Computed values

DD-RSH-CAM predicts that O on Te's site in ZnTe (space group F-43m) has a shortest O–Zn separation, defect charge 0 of 1.95 Å, a displacement of O from the lattice site in charge state 0 of 0.46 Å, a shortest O–Zn separation, defect charge -1 of 2.04 Å, a displacement of O from the lattice site in charge state -1 of 0.06 Å, a shortest O–Zn separation, defect charge -2 of 1.89 Å and a displacement of O from the lattice site in charge state -2 of 0.96 Å.